Computed values

formula, method, mean atomic volume [A^3/atom]
epsilon-cobalt monosilicide, SevenNet-0 (machine-learned potential), 10.9